Calculated properties

Calculations on P63/mmc Tl(0001) on Fd-3m LaRh2(111) with r2SCAN+rVV10 yield a work of separation of 2.07 J/m^2, a minimum distance across the interface d_min of 2.66 angstrom and a work function difference (Tl minus LaRh2) of 0.584 eV. With r2SCAN+rVV10, we obtain for arsenene on HgI2 a binding energy per unit area of 9.72 meV/Å², an interlayer distance of 3.64 angstrom and an interface dipole energy of -0.0347 eV. With r2SCAN+rVV10 with HSE06 band edges, we obtain for the InTaO4(110)/CuGaS2(110) heterojunction an E_v(InTaO4) - E_v(CuGaS2) of -2.63 eV and an E_c(InTaO4) - E_c(CuGaS2) of 0.547 eV. Calculations on the MnTiO3(01-12)/Bi2TeO6(010) interface with r2SCAN+rVV10 yield a work of separation of 1.82 J/m^2, a minimum distance across the interface d_min of 1.86 angstrom and an interface dipole potential of -1.39 eV. With r²SCAN, we obtain for a (100)-oriented cubic La3Sb5O12 surface in I-43m a surface energy σ of 0.62 J/m^2. Calculations on the interface of Pb0.5Ca0.5ZrO3 with SrSnO3, pseudomorphic on LaScO3(001) with a dielectric-dependent hybrid with spin–orbit coupling (remark: this method failed a lab check: barrier for electrons) yield an E_c(SrSnO3) - E_c(Pb0.5Ca0.5ZrO3) of -1.71 eV. Calculations on a bilayer with HfS2 on top of PtSTe with r2SCAN+rVV10 with HSE06 band edges (remark: unreliable, as it has next to no gap) yield an E_c(HfS2) - E_c(PtSTe) of -0.964 eV. With r2SCAN+rVV10, we obtain for the NiSi3P4(102)/trigonal SiO2(10-10) interface a minimum distance across the interface d_min of 1.62 angstrom. Calculations on Ru(0001)/rock salt-structured ZrN(110) with r2SCAN+rVV10 yield a work of separation of 3.56 J/m^2, a work of adhesion W_ad (at most 2γ_metal) of 3.56 J/m^2, a contact angle θ of 84.3 ° and an interfacial distance of 2.19 angstrom. Calculations on VB2(10-11) on Cu2HgSiS4(010) with r2SCAN+rVV10 with HSE06 band edges (remark: this method failed a lab check: a barrier's change between two metals on one substrate) yield an electron barrier height of 0.0416 eV and a hole barrier height of 1.60 eV. With HSE06 with spin–orbit coupling, we obtain for the interface of In0.4375Ga0.5625As0.25P0.75 with In0.375Al0.5625Ga0.0625As, pseudomorphic on In0.25Al0.75As(001) an E_c(In0.375Al0.5625Ga0.0625As) - E_c(In0.4375Ga0.5625As0.25P0.75) of 0.207 eV, an E_v(In0.4375Ga0.5625As0.25P0.75) - E_v(In0.375Al0.5625Ga0.0625As) of -0.0198 eV, a calculated band gap E_g of In0.4375Ga0.5625As0.25P0.75 of 1.44 eV and a calculated band gap E_g of In0.375Al0.5625Ga0.0625As of 1.63 eV. Calculations on Pm-3m RbGeI3(110) on Pmc21 AlInN2(100) [wurtzite (11-20)] with r2SCAN+rVV10 with HSE06 band edges yield an E_v(RbGeI3) - E_v(AlInN2) of 3.31 eV and an E_c(RbGeI3) - E_c(AlInN2) of 1.15 eV. Calculations on the Ag2ZnSiO4(010)/RuSb2(010) heterojunction with r2SCAN+rVV10 with HSE06 band edges yield an E_v(Ag2ZnSiO4) - E_v(RuSb2) of -1.44 eV and an E_c(Ag2ZnSiO4) - E_c(RuSb2) of 0.214 eV. With r²SCAN, we obtain for tetragonal ordered Ba3Sb0.5P1.5 in I-42d a magnetization M of 0.00 μ_B/atom. With r2SCAN+rVV10 with HSE06 band edges, we obtain for Im-3m Ta(110) on Fm-3m ZrO2(110), fit 3 (remark: this method failed a lab check: a barrier's change between two metals on one substrate) an electron barrier height of 0.941 eV and a hole barrier height of 4.05 eV. Calculations on the ScPt(111)/Ta2AlC(0001) interface, lattice match 2 with r2SCAN+rVV10 yield a work of separation of 3.90 J/m^2, a minimum distance across the interface d_min of 2.55 angstrom and a work function difference (ScPt minus Ta2AlC) of -0.805 eV.